- bare GaN(10-10), C atom (bonded to O and W, and to N of the surface) of intact adsorbed W(CO)6, coverage 1.01 per nm²: r²SCAN+rVV10 (remark: at best metastable, as a reacted form is lower) bond length C-O 1.27 Å, bond length C-W 2.26 Å, bond length C-N (to the surface) 1.38 Å, height above the adsorbate-free surface's top heavy atom 1.2 Å
- bare Co(0001), C atom (bonded to O and Ru, and to 3 Co of the surface; one of 2 alike) of intact adsorbed tricarbonyl(1,3-cyclohexadiene)ruthenium, coverage 1.19 per nm²: r²SCAN+rVV10 bond length C-O 1.23 Å, bond length C-Ru 2.17 Å, shortest bond length C-Co (to the surface) 1.93 Å, longest bond length C-Co (to the surface) 2.10 Å, height above the adsorbate-free surface's top heavy atom 1.5 Å